DFT results

Calculations on the point defect O_i in monoclinic lanthanum orthotantalate (under the most favorable growth conditions for the defect) with r²SCAN with HSE06 band edges (remark: further charges may be stable) yield a formation energy with Fermi level at valence band top (charge +4) of -1.28 eV, a formation energy with Fermi level at valence band top (charge +3) of -0.34 eV, a formation energy with Fermi level at valence band top (charge +2) of 0.27 eV, a formation energy with Fermi level at valence band top (charge +1) of 1.17 eV, a formation energy with Fermi level at valence band top (charge 0) of 2.10 eV and a formation energy with Fermi level at valence band top (charge -1) of 4.66 eV. Calculations on the point defect v_Te in Ag2SnTeS2 (space group Imm2) (under the most favorable growth conditions for the defect) with r²SCAN+rVV10 with HSE06 band edges yield a formation energy with Fermi level at valence band top (charge 0) of 1.20 eV, a formation energy with Fermi level at valence band top (charge -1) of 1.96 eV and a formation energy with Fermi level at valence band top (charge -2) of 3.27 eV. With r²SCAN+rVV10 with HSE06 band edges, we obtain for Se vacancy in SbSe2 (space group C2/m) (site 4i at 0.41 0 0.44, in the growth that favours it most) (remark: further charges may be stable) a formation energy with Fermi level at valence band top (charge 0) of 0.38 eV and a formation energy with Fermi level at valence band top (charge -2) of 1.96 eV. With r²SCAN with HSE06 band edges, we obtain for Mg on Li's site in Li5ReO6 (space group C2/m) (site 4g at 0 0.32 0, in the growth that favours it most) (remark: further charges may be stable; Its formation energy is below zero at every Fermi level, so either the crystal takes up this defect in bulk, or a competing phase that would limit it isn't listed) a formation energy with Fermi level at valence band top (charge +1) of -3.13 eV and a formation energy with Fermi level at valence band top (charge 0) of -0.46 eV.